orthorhombic Mg2Ag3Ga3 [Pmmm] was studied in DFT-r2SCAN, where its magnetic moment equals 0.0 μB per atom.

Within DFT-r2SCAN, MgZrMo3O12 [Pna21] is found to have a magnetic moment of 0.0 μB per atom.

Within the study of adsorption in HSE06+D4 (starting from r²SCAN's structures), the (110) facet of tetragonal Hg2SnSiP4 [I-4] is found to have an adsorption energy of CO by HSE06+D4 of -0.89 eV.

Cu2HgSnTe2Se2 [C2] was studied in r²SCAN+rVV10, where its density equals 6.62 g/cm³, its energy above competing phases equals 24 meV/atom, its cohesive energy equals 3.07 eV/atom and its states at Fermi level equals 0.01 per eV per atom.

A neutral C vacancy in V2RhC [P63/mmc] was studied in DFT-r2SCAN, where its change of the net moment by a vacancy equals 1.63 μB.

Within DFT-r2SCAN, orthorhombic Ba2CeO4 [Pbam] is found to have a magnetic moment of 0.0 μB per atom.

Within DFT-r2SCAN, orthorhombic Sc3AsS [Pnma] is found to have a shear modulus of 57 GPa and a Young's modulus of 141 GPa.

The (100) surface of BaMn2As2 [I4/mmm] (slab: large) was studied in BEEF-vdW, on RPBE's structures, where its adsorption energy of N by BEEF-vdW equals -0.72 eV.

monoclinic Cu3In2GaSe6 [C2] was studied in r²SCAN with spin-orbit coupling, where its spin splitting at the valence edge in r2SCAN equals 0.000 meV, its linear coefficient of the valence edge's spin splitting in r2SCAN equals 0.09 eV Å, its share of Rashba's pattern in the valence edge's spins in r2SCAN equals 0.00 %, its share of the valence edge's spins on one axis in r2SCAN equals 56 % and its overall share of the valence edge's spins on one axis in r2SCAN equals 52 %.

Within DFT-r2SCAN, tetragonal Y16Hf4N20Br [P-4] (no spin) is found to have a density of 6.83 g/cm³, a cohesive energy of 6.36 eV/atom and a states at Fermi level of 0.183 per eV per atom.

The (0001) facet of trigonal Sb3Te2S [P-3m1] was studied in r²SCAN+rVV10, where its ionization energy equals 4.5 eV.

Within DFT-r2SCAN, the (01-12) facet of rhombohedral Hf2Ni3Si [R-3m] (no spin) is found to have a surface energy of 2.2 J/m².